Calculated properties

crystal  symmetry  theory  result
SnBa4P  C2/c, No. 15  r²SCAN  barium 5p occupation number per atom 6.0; centre of gravity of the occupied Ba 5p states with respect to the Fermi energy -14.33 eV; tin 5s occupation number per atom 1.8; centre of gravity of the occupied Sn 5s states with respect to the Fermi energy -6.39 eV; tin 5p occupation number per atom 4.4; centre of gravity of the occupied Sn 5p states with respect to the Fermi energy -0.94 eV
Ag2AcBS4  I222, No. 23  r²SCAN  silver 4d occupation number per atom 9.8; occupied Ag 4d band centre relative to the VBM -4.55 eV; actinium 6d occupation number per atom 1.8; actinium 5f occupation number per atom 0.4; occupied Ac 5f band centre relative to the VBM -3.54 eV; boron 2p occupation number per atom 2.3
Bi2Sc5As2  Cmce, No. 64  r²SCAN  scandium 3d occupation number per atom 1.9; centre of gravity of the occupied Sc 3d states with respect to the Fermi energy -2.23 eV; bismuth 6s occupation number per atom 1.7; centre of gravity of the occupied Bi 6s states with respect to the Fermi energy -11.39 eV; bismuth 6p occupation number per atom 4.0; centre of gravity of the occupied Bi 6p states with respect to the Fermi energy -2.89 eV
IrMn4Mo  F-43m, No. 216  r²SCAN  molybdenum 4d occupation number per atom 5.4; centre of gravity of the occupied Mo 4d states with respect to the Fermi energy -2.71 eV; manganese 3d occupation number per atom 5.8; centre of gravity of the occupied Mn 3d states with respect to the Fermi energy -2.82 eV; iridium 5d occupation number per atom 8.0; centre of gravity of the occupied Ir 5d states with respect to the Fermi energy -3.45 eV
Tl5SbS6  C2/m, No. 12  r2SCAN+rVV10  sulfur 3p occupation number per atom 4.6; occupied S 3p band centre relative to the VBM -2.91 eV
PuScNa2O6  R-3, No. 148  r2SCAN+U  scandium 3d occupation number per atom 1.2; occupied Sc 3d band centre relative to the VBM -2.45 eV; plutonium 6d occupation number per atom 1.7; occupied Pu 6d band centre relative to the VBM -3.17 eV; plutonium 5f occupation number per atom 4.7; occupied Pu 5f band centre relative to the VBM -1.83 eV
TaBiBaO6  P-31c, No. 163  r²SCAN  barium 5p occupation number per atom 6.0; occupied Ba 5p band centre relative to the VBM -9.78 eV; bismuth 6s occupation number per atom 1.0; occupied Bi 6s band centre relative to the VBM -8.09 eV; bismuth 6p occupation number per atom 1.0; occupied Bi 6p band centre relative to the VBM -3.64 eV
Y4PdPS2  P2/m  r²SCAN  yttrium 4d occupation number per atom 2.0; centre of gravity of the occupied Y 4d states with respect to the Fermi energy -3.12 eV; palladium 4d occupation number per atom 9.3; centre of gravity of the occupied Pd 4d states with respect to the Fermi energy -3.53 eV; phosphorus 3p occupation number per atom 4.0; centre of gravity of the occupied P 3p states with respect to the Fermi energy -3.10 eV
GaCrY2C  P4/mmm, No. 123  r²SCAN  gallium 4p occupation number per atom 2.4; centre of gravity of the occupied Ga 4p states with respect to the Fermi energy -1.81 eV; carbon 2p occupation number per atom 3.4; centre of gravity of the occupied C 2p states with respect to the Fermi energy -3.18 eV
Zr2Sc4Ge3C3  C2/c, No. 15  r²SCAN  carbon 2p occupation number per atom 3.4; centre of gravity of the occupied C 2p states with respect to the Fermi energy -2.46 eV
C14H16CdN2O6  P21/c, No. 14  r2SCAN+rVV10  carbon 2p occupation number per atom 2.7; occupied C 2p band centre relative to the VBM -4.82 eV; oxygen 2p occupation number per atom 4.9; occupied O 2p band centre relative to the VBM -3.28 eV
TiLa3K3S8  R-3m, No. 166  r2SCAN+rVV10  potassium 3p occupation number per atom 6.0; occupied K 3p band centre relative to the VBM -12.59 eV; lanthanum 5d occupation number per atom 1.7; lanthanum 4f occupation number per atom 0.2; occupied La 4f band centre relative to the VBM -0.81 eV; titanium 3d occupation number per atom 2.5